DFT results

At the PBEsol level, SnPbSTe (R3m) shows a unit cell dimension a of 4.311 Å, a lattice parameter c of 21.03 Å, a calculated density of 7.146 g/cc and a mean nearest-neighbour distance of 2.976 Å.

At the PBEsol level, Hf2Ta3C5 (R-3m) ((0001) plane strained biaxially by +1%) shows a unit cell dimension a of 3.212 Å, a lattice parameter c of 38.80 Å, a calculated density of 13.79 g/cc, a mean nearest-neighbour distance of 2.250 Å, a minimum first-shell coordination distance d_min of Ta of 2.237 Å and a maximum first-shell Ta–neighbour separation r_max of 2.242 Å.

According to PBEsol, Hf2TiNb2N5 (Immm) ((010) plane strained biaxially by +0.75%) has a unit cell dimension a of 3.133 Å, a b-axis length of 4.385 Å, a lattice parameter c of 15.64 Å, a calculated density of 10.21 g/cc, a mean nearest-neighbour distance of 2.181 Å and a minimum first-shell coordination distance d_min of Ti of 2.159 Å.

According to PBEsol, PtNiGe2 (Pmc2_1) (under uniaxial strain of +2.4% in the [010] direction) has a unit cell dimension a of 3.527 Å, a b-axis length of 6.117 Å, a lattice parameter c of 5.477 Å, a calculated density of 11.21 g/cc, a mean nearest-neighbour distance of 2.400 Å and a minimum first-shell coordination distance d_min of Ge of 2.384 Å.